Y₃IrO₇ (#63)
functional: DFT (r2SCAN)
largest atomic moment: 0.86 μB
magnetisation: 0.00 T
lead of parallel spins over the best other order: -29 meV per magnetic atom

cristobalite-type BAsO4 (I-4)
functional: PBEsol, with HSE06's band energies
acoustic phonons' share of the electrons' resistance, to the nearest 5%: 15 %
momentum relaxation time of electrons: 30 fs
electron mobility from full matrix elements, along the best axis: 83 cm²/(V s)
size of the Seebeck coefficient with 10¹⁸ electrons per cm³, by that model: 390 μV/K
electrons' density-of-states mass on HSE06's bands: 0.64 mₑ
electron mobility in the basal plane, where the crystal is tetragonal, trigonal or hexagonal: 81 cm²/(V s)

KBaGdMo₃O₁₂ (#9)
functional: r²SCAN+U
largest longitudinal piezoelectric stress coefficient: 0.18 C/m²
largest longitudinal piezoelectric strain coefficient: 2.4 pC/N
largest piezoelectric shear coefficient: 3.9 pC/N
hydrostatic piezoelectric coefficient: 2.0 pC/N
largest transverse coefficient e31,f of a clamped film: 0.13 C/m²

Be4TeO7 (F-43m), temperature: 150
functional: DFT (r2SCAN)
lattice thermal conductivity in its best direction at 150 K by the Boltzmann equation in r2SCAN: 229.32 W/(m K)
mean lattice thermal conductivity with one isotope of each element at 150 K by the Boltzmann equation in r2SCAN: 280.23 W/(m K)
share of the heat-carrying phonons' scattering that is by four-phonon collisions at 150 K by the Boltzmann equation in r2SCAN: 1.0 %
free path beyond which half of the heat is carried at 150 K by the Boltzmann equation in r2SCAN: 1129.0 nm
lattice thermal conductivity along a at 150 K by the Boltzmann equation in r2SCAN: 229.32 W/(m K)
lattice thermal conductivity along b at 150 K by the Boltzmann equation in r2SCAN: 229.32 W/(m K)

Ca₃CdTe₄ (#215)
functional: DFT (r2SCAN)
bulk modulus: 30 GPa

BaPdSn₃ (#107), spin-orbit: if heavy
functional: Ziman's formula (on r²SCAN's electron-phonon coupling, with PBEsol's spin-orbit correction)
rise of the phonon-limited resistivity with temperature at 300 K in r2SCAN, with any correction for spin-orbit coupling: 0.345 % per K

BaCeN2 (P63/mmc)
functional: DFT (r2SCAN)
density: 6.88 g/cm³
energy above competing phases: -92 meV/atom
cohesive energy: 5.17 eV/atom

Ti₄CNS₂ (#164)
functional: DFT (r2SCAN)
bulk modulus: 190 GPa